[RPBE with the computational hydrogen electrode] Ru(0001)-supported Rh layer under an external strain of −2%: ORR overpotential = 1.13 V, η(HER) = 0.16 V
[RPBE with the computational hydrogen electrode] Rh(111) surface under +1% strain: ORR overpotential = 1.15 V
[RPBE with the computational hydrogen electrode] Ag(111)-supported Au layer under an external strain of −1%: ORR overpotential = 0.837 V
[RPBE with the computational hydrogen electrode] Pt(111)-supported Au layer under an external strain of −1.5%: ORR overpotential = 0.880 V